DFT results

## (0001)-oriented α-Al2O3 with a hydroxylated surface (15.3 bridging OH sites/nm²), band of the symmetric C-H stretch of CH3 bonded to Al (5 modes per cell) at the reacting site after the step O-SiMe3* + Al2Me6 → O-Al2Me5* + SiMe4 (earlier: SiMe3(NMe2) binds at O-H and loses NMe2 as HNMe2), 1.4 nm² cell
r2SCAN+rVV10 results
remark: such values missed their lab check in r2SCAN+rVV10; the product may have lower forms
min. harmonic freq. in the band: 2958 1/cm
ω_harm (highest mode of the band): 2992 1/cm
harmonic frequency (E ⊥ surface): 2981 1/cm
harmonic wavenumber for an electric field parallel to the surface: 2968 1/cm

## uncoated RuAl(110) substrate, ordered monolayer of the phosphonic acid C7H9O3P (R-PO(OH)2 → RPO3H* + ½ H2, R = benzyl), 3.19 molecules per nm², 2 per cell
rev-vdW-DF2 results
remark: this kind of calculation missed its lab check; r2SCAN+rVV10's magnetism here may be an artefact; such changes were mostly too negative
work function shift ΔΦ on coating: -1.51 eV